Computed values

| Compound | Space group | System | expt. | Functional | Remark | Result |
|---|---|---|---|---|---|---|
| Li2HOI | Pnma | (001) surface, 13.0 Å film | - | PBE+D4 | doubtful: it includes the strain energy of another functional's geometry | surface energy 0.28 J/m2 |
| (0001) rhombohedral Ga1 In1 O3 surface | R-3, no. 148 | 18.8 Å film | - | PBE+D4 | - | ionization energy 6.16 eV |
| tetragonal SiS2 | I-42d, no. 122 | V_Si^0 center, 24-atom cell, Si-rich | - | PW91 | - | formation energy 4.58 eV |
| monoclinic As1 Ga2 I1 | Cm, no. 8 | - | - | rVV10 | - | theoretical band gap 0.00 eV |
| (0001) hexagonal diamond Si surface | P63/mmc, no. 194 | 9.5 Å film, hydrogen-capped | - | SCAN | - | ionization energy 4.86 eV |
| FeNiSb2S2 | Pm | - | - | DFT-PBE | doubtful | lattice constant a 4.953 Å; lattice constant b 3.626 Å; lattice constant c 5.863 Å |
| VMoNi4 | C2/m | - | - | PET-OMat-S (machine-learned potential) | - | lowest optical phonon at the zone centre (negative if imaginary) 130.7 cm⁻¹ |
| (100) tetragonal ordered CsCl0.2Br0.8 surface | I4/m, no. 87 | 11.3 Å film | - | DFT-PBEsol | - | ionization energy 5.47 eV |
| monoclinic Cd3 S2 Se1 | Cm, no. 8 | P_Se center (site 1 of 2), 1 in 6 | - | DFT-PBEsol | - | theoretical widest gap near the Fermi level 0.677 eV; theoretical gap between filled and empty levels 0.000 eV |
| hexagonal Ge1 Pd6 Si2 | P-6, no. 174 | - | - | DFT-PBEsol | - | density of states within about 0.4 eV of the Fermi level 0.223 states/eV per atom; energy of mixing from Pd2Ge and Pd2Si in the P-62m structure -13.11 meV/atom |
| (001) orthorhombic TiNiSi surface | - | 7.0 Å film | - | DFT-PBEsol | - | mean distance to the nearest neighbour 2.370 Å; distance between the film's outermost nuclei 5.649 Å; shortest distance between two atoms 2.252 Å |
| NaAlSi | P4/nmm | neutral Si vacancy, under +0.75% of biaxial strain in the (001) plane, 24-atom cell, from the pure elements | - | PET-OMAD-S (machine-learned potential) | - | formation energy 1.26 eV |
| (110) tetragonal Co1 Fe2 Pd1 surface | P4/mmm, no. 123 | 7.8 Å film | - | DFT (LDA) | - | net magnetic moment 1.93 μB/atom |
| monoclinic Ag2 Li2 Sc1 | C2/m, no. 12 | - | - | DFT-PBEsol | - | density of states within about 0.2 eV of the Fermi level 0.450 states/eV per atom |
| (010) monoclinic Ba1 C1 Cl1 N1 S1 surface | P21/m, no. 11 | 4.6 Å film | - | PBE0@PBE | - | theoretical band gap 6.08 eV |
| (0001) hexagonal Bi1 Li3 surface | P63/mmc, no. 194 | 4.3 Å film | Bi1 Li3 (Fm-3m): ionisation energy = 3.6 eV (photoemissive threshold) | DFT-PBE | - | ionization energy 2.99 eV |